| Crystal | Case | Theory | Remark | Defect level (+1/-1) above E_V of 4H-SiC [eV] |
|---|---|---|---|---|
| S_C–H complex near the SiO2/4H-SiC(11-20) interface | 2.2 Å into the 4H-SiC from interface 1 | TASK | one site in one model; the same calculation in HSE06 missed its lab check | 2.62 |